[HSE06] GaP, H_i-V_Ga associate, charge 0, spin 1, about C3v symmetry, nucleus: P with 4 Ga at 2.36 to 2.37 Å, 3.9 Å from the atom with the most spin, mean of 3 alike (remark: the isotropic part lacks core polarization): isotropic hfcc a(³¹P) = 9.57 MHz, ³¹P dipolar HFC A_dip (A∥ = A_iso + 2A_dip) = 6.22 MHz
[PBEsol on HSE06 geometries] 4H-SiC in P6_3mc, P_Si-Be_Si associate, 4H polytype, charge 0, spin 1/2, on the hexagonal site of Si and the quasi-cubic site of Si, about C1 symmetry, nucleus: P with 4 C at 1.78 to 1.84 Å, part of the defect, 4.51 Å from the atom with the most spin (remark: the isotropic part lacks core polarization; in a test radical the isotropic part was over 25% off the all-electron value): isotropic hfcc a(³¹P) = 0.11 MHz, ³¹P dipolar HFC A_dip (A∥ = A_iso + 2A_dip) = 0.96 MHz